Calculations on barium ferroniobate (No. 139) with GGA-PBEsol (remark: doubtful) yield an energy difference ΔE with respect to the P4/mmm arrangement having 33% dissimilar-atom pairs of -10.12 meV/atom.